r²SCAN gives As2 S1 Sc3 (space group Immm, No. 71) a ρ_ph(300 K) along the best-conducting direction (r2SCAN) of 16.37 μΩ·cm, a ρ_max/ρ_min over crystal directions in r2SCAN of 1.04, a r2SCAN electron-phonon resistivity at 77 K in the Ziman approximation of 1.63 μΩ·cm, a temperature coefficient of resistivity (TCR) due to electron-phonon scattering at 300 K, calculated with r2SCAN of 0.389 % per K, a Drude momentum relaxation time at T = 300 K calculated with r²SCAN of 16.2 fs and a ħω_p (r²SCAN) of 4.25 eV.

Meep, on r2SCAN with the gap of HSE06 predicts that Ir1 Nb1 O16 Ti6 (space group C2/m, No. 12) (gap: HSE06, wavelength: 248, period: 100, width: 30, height: 150) has a 248 nm extinction ratio as a wire-grid polarizer of 38.8 dB and a transmittance of the wire-grid polariser at a wavelength of 248 nm of 40 %.

r²SCAN gives Li2 Na2 Zn15 (space group R-3m, No. 166) a modulus of rigidity of 38 GPa and a Young's modulus E of 94 GPa.

r²SCAN gives Al3 Cu2 La1 (space group P6/mmm, No. 191) a modulus of rigidity of 64 GPa and a Young's modulus E of 158 GPa.

r2SCAN+rVV10 gives Cs2MgGeTe4 (space group C2) a modulus of rigidity of 6 GPa and a Young's modulus E of 16 GPa.

HSE predicts that CuAu-ordered CuInS2 (space group P-4m2, No. 115) has a calculated band gap E_g of 1.12 eV. In the lab, CuInS2 (chalcopyrite, I-42d) shows a band gap of 1.53 eV.

Boltzmann equation in r2SCAN+U predicts that B1 O4 V1 (space group I-4, No. 82) (temperature: 300, grain: 20) has a mean relative phonon linewidth at 300 K (BTE, r2SCAN+U) of 9.97 %.

r2SCAN+DMFT at 600 K with no U on the anions, paramagnetic, from the conductivity under 0.5 eV predicts that La7 O24 Ti8 (space group R32, No. 155) (double counting: following, bands: r2scan, kelvin: 600, wavelength: 633) has a DMFT plasma energy from the partial conductivity sum rule with a cutoff of 0.5 eV of 2.47 eV.

HSE gives Be2 Cu1 Ga1 Se4 (space group I-42m, No. 121) a calculated smallest direct band-gap energy E_g,dir of 2.82 eV.

r²SCAN gives Rh2O3(II)-type In2O3 a formation energy per atom of -1.81 eV per atom. Experiment gives In2O3 (Ia-3) a formation enthalpy of -934.5 kJ/mol.

Boltzmann equation in the hybrid HSE06 gives Ge1 Sn2 (space group P4_32_12, No. 96) (temperature: 300) a HSE06-BTE ⟨κ_l⟩ at 300 K of 6.18 W/mK, a lowest directional lattice thermal conductivity at 300 K from the Boltzmann transport equation with HSE06 of 4.36 W/mK, an anisotropy factor κ_lat(max)/κ_lat(min) at T = 300 K from the BTE with the HSE06 hybrid functional of 1.63, an average frequency-normalised phonon broadening at 300 K at the HSE06 level of 1.1 % and a relative coherence contribution to the lattice thermal conductivity at 300 K (HSE06) of 1.00 %.

r²SCAN gives the (021) surface of H3 Pd4 (space group Cmmm, No. 65) a surface formation energy of 0.79 J m-2.

HSE predicts that Bi4Ti3O12 (space group Aea2) has a total magnetic moment per atom of 0.00 μB per atom.

HSE06, with r2SCAN's spin-orbit correction predicts that orthorhombic LaGaO3 (space group Pnma) (wavelength: 193, thickness: 2000, diameter: 50, bias: 3, gap: HSE06, bands: hse06) has a calculated photodiode band gap of 5.45 eV.

DD-r2SCANH with spin-orbit coupling gives Br1 I2 Li2 Rb1 (space group Imm2, No. 44) a calculated band gap E_g of 6.49 eV.

r2SCAN+rVV10 gives Bi1 Te1 (space group P-3m1, No. 164) an average C_abs/V of a small sphere in water (λ = 400–700 nm) of 6.4 μm² per μm³.

Boltzmann equation in PET-OMat, on a structure that the potential relaxed and DFT didn't gives Al1 Cr1 O3 (space group R-3, No. 148) (temperature: 300) an orientationally averaged κ_ph at T = 300 K from the BTE with MLIP force constants of 27.13 W/mK, a κ_L along the highest-κ_L direction (BTE, MLIP, 300 K) of 28.41 W/mK, a min. principal κ_L (300 K, BTE, MLIP) of 26.49 W/mK, an anisotropy factor κ_lat(max)/κ_lat(min) at T = 300 K from the BTE with MLIP force constants of 1.07, an orientation-averaged phonon thermal conductivity at 300 K excluding phonon-isotope scattering (BTE with MLIP force constants) of 27.30 W/mK and a MLIP-BTE average phonon linewidth normalized by frequency at 300 K of 0.71 %.

HSE predicts that La2BeAl2O7 (space group P-421m) has a calculated smallest direct band-gap energy E_g,dir of 6.36 eV, a calculated E_g (with SOC) of 6.15 eV, a density of 4.92 g/cm³ and a decomposition energy (negative if stable) of 69 meV/atom.

r²SCAN predicts that the (001) surface of Nb2 Se1 (space group P4/nmm, No. 129) has a surface formation energy of 0.08 J m-2.

r2SCAN+rVV10 gives Cl4 Ga3 O1 (space group P-1, No. 2) a formation energy per atom of -1.33 eV per atom.

HSE gives Cs1 I1 La2 Te4 Zn1 (space group I4/mcm, No. 140) a calculated band gap E_g of 1.54 eV.

r²SCAN predicts that As2 Be2 Li1 Na1 (space group P4/nmm, No. 129) has a formation energy per atom of -0.54 eV per atom.

r²SCAN predicts that the (116) surface of LiGe (space group I41/amd) has a WF of 3.83 eV.

r²SCAN gives the (10-11) surface of LiGa2 (space group P63/mmc) a surface formation energy of 0.71 J m-2.

r²SCAN predicts that Cu1 Fe1 Li1 S4 Sn1 (space group Pm, No. 6) has a formation energy per atom of -0.63 eV per atom.

HSE gives Cu1 Rb1 Se3 Te1 (space group P2_12_12_1, No. 19) a calculated smallest direct band-gap energy E_g,dir of 1.50 eV and a calculated E_g (with SOC) of 1.27 eV.

r²SCAN gives Pd1 Rb4 (space group P-3m1, No. 164) a formation energy per atom of 0.07 eV per atom.

r²SCAN gives Ga3 Pd2 Y1 (space group P6/mmm, No. 191) a K_0 of 124 GPa.

HSE predicts that Hg1 Mg3 Se4 (space group P-43m, No. 215) has a calculated band gap E_g of 2.33 eV.

r2SCAN's bands fitted to HSE06's (with spin-orbit coupling) gives Cu2WSe4 (space group I-42m) (temperature: 900, bands: hse06, carriers: electrons, doping: 19) a HSE06+SOC band gap of the bands used of 2.02 eV.

r2SCAN+rVV10 gives TmScRh2Te2 (space group I-42d) a modulus of rigidity of 53 GPa and a Young's modulus E of 139 GPa.

r²SCAN predicts that Ra2 Sb4 Si1 (space group I-42d, No. 122) has a modulus of rigidity of 17 GPa and a Young's modulus E of 44 GPa.